Calculated properties

We ran PBEsol on the band of the Hf-O stretch of O bonded to Hf and Mo (mixed with the antisymmetric Hf-O stretch of O bonded to three Hf and Mo; Mo-O stretch of O bonded to three Hf and Mo; one mode per cell) at the reacting site before the step O-H* + O-MoO2Cl* → (O)2MoO2* + HCl (earlier: MoO2Cl2 binds at O-H and loses Cl as HCl) on (-111) facet of monoclinic HfO2 hydroxylated to 2.3 terminal and 2.3 bridging OH sites per nm² (1.3 nm² cell) (remark: not checked against measurements; other bonds also changed, which the equation doesn't show) and found that its IR band intensity per simulation cell (electric field along the surface normal) is 3.0 km/mol.
We ran r²SCAN ΔSCF on r²SCAN+rVV10 geometries on an Al atom (in C3H8AlO2; bonded to 2 O, and to 2 O of the surface) of the adsorbed product of the step O-AlMe(OiPr)* + H2O → O-Al(OH)(OiPr)* + CH4 (earlier: AlMe2(OiPr) monomer binds at O-H and loses Me as CH4) on hydroxylated h-La2O3(0001) with 10.0 OH nm⁻² (coverage 0.83 per nm²) (remark: its lab check passed, but had no case like this; one of several forms of this termination; the surface is metastable, as it has a lower form; its calibration, in a metal, may not carry over; the product may have lower forms; a little less sure, as it converged slowly) and found that its Al 2p3/2 BE (vs. E_vac of the adsorbate-free surface, one-point calibration to experiment) is 77.22 eV.
When an ordered alloy with B on 1 of 8 Ga sites in GaN (space group P63mc) (wurtzite structure, neutral Ga7BN8 cell of symmetry P3m1, in tension along [0001], other stresses relaxed) is calculated with r2SCAN, the ε_trans (⊥ load, ⊥ [2-1-10]) at ε_axial = +1% is -0.2 %, the ε_trans (⊥ load, ⊥ [2-1-10]) at ε_axial = +2.5% is -0.4 %, the ε_trans (⊥ load, ⊥ [2-1-10]) at ε_axial = +5% is -0.8 %, the ε_trans (⊥ load, ⊥ [2-1-10]) at ε_axial = +6.2% is -1.0 %, the ε_trans (⊥ load, ⊥ [2-1-10]) at ε_axial = +7.5% is -1.1 % and the ε_trans (⊥ load, ⊥ [2-1-10]) at ε_axial = +8.1% is -1.2 %.
We ran DD-r²SCAN on Ca on Y's site next to a vacancy of O in cubic Y2O3 (space group Ia-3) (in its lowest form at each charge) (remark: not checked against measurements) and found that its minimum principal component of the elastic dipole tensor, charge state -1, Fermi level at the valence band maximum (positive for expansion) is 3.0 eV, its P_2 (principal elastic dipole components ordered P_1 ≤ P_2 ≤ P_3, positive = expansive), q = -1, E_F = E_VBM is 3.7 eV and its largest elastic dipole eigenvalue at charge -1, Fermi energy at the valence-band maximum (positive if the lattice expands) is 6.1 eV.